Simulation summary

crystal & system & functional & result \\
\hline
Er-doped tetragonal (P42/nmc) HfO2 with Er on 6.25% of cation sites and compensating vacancies on 1.56% of O sites & Hf30Er2O63 SQS supercell, one configuration, matched to the polar phase's (001) plane at -2% biaxial strain, own lowest-energy orientation & r2SCAN+rVV10 & mean Bader charge of Er 2.23 e; mean Bader charge of Hf 2.73 e; mean Bader charge of O -1.37 e \\
polar orthorhombic (Pca21) Hf0.5Zr0.5O2 with Er on 6.25% of the cation sites and compensating vacancies on 1.56% of the O sites & (111) film at 0% biaxial strain, one quasi-random Hf15Zr15Er2O63 cell & r2SCAN+rVV10 & mean Bader charge of Er 2.20 e; mean Bader charge of Hf 2.73 e; mean Bader charge of Zr 2.69 e; mean Bader charge of O -1.36 e \\